| crystal | space group | functional | electron band mass [m_e] |
|---|---|---|---|
| Te₂AsPSe | C2/m | r²SCAN+rVV10 | 0.12 |
| Sr9PN5 | Cm | BLYP | 0.26 |